According to PBE, ordered In0.25Sc0.125Ga0.125Al0.5N in Cm, #8 has a mixing energy relative to InGaAl2N4 and InScAl2N4 in the Pm structure of 6.480 meV atom⁻¹.